Computed values

Hg5In2S8 (I-4m2); r²SCAN; net magnetization 0.00 μ_B/atom
AgIrMg2 (P4/mmm); r²SCAN+rVV10; mass per unit volume 9.01 g cm⁻³; E_hull (compound itself excluded from the hull) -5 meV atom⁻¹; cohesive energy 3.88 eV atom⁻¹; density of states at the Fermi energy 0.28 per eV per atom
Al4CdAs3PSe (R3m); r²SCAN; volume per atom 23.3 A^3/atom
Bi3CuTi5 (P63/mcm), (11-20) face; r²SCAN+rVV10; E_vac − EF 4.07 eV